Computed values

Crystal	Symmetry	Method	Result
PbInFeF6 (lead indium iron fluoride)	P3m1	r2SCAN meta-GGA	magnetic moment per atom 0.56 μ_B/atom
Cd6SeS3Te2	C2	r²SCAN+D4	enthalpy of formation -0.71 eV per atom